{"compound": "Cu2CdSnSeS3", "space_group": "Cm", "method": "r2SCAN+rVV10", "density [g/cm³]": 5.11, "energy above competing phases [meV/atom]": 18, "cohesive energy [eV/atom]": 3.62}
{"compound": "ZrTiIr(101) slab", "space_group": "Pnma", "method": "r2SCAN", "surface energy [J/m²]": 2.09}
{"compound": "Mg2ZnO3", "space_group": "P-3m1", "method": "HSE06", "calculated least direct gap [eV]": 5.08, "density [g/cm³]": 4.75, "energy above competing phases [meV/atom]": 43}
{"compound": "Co3Pt", "space_group": "Pm-3m", "method": "r2SCAN", "bulk modulus [GPa]": 207}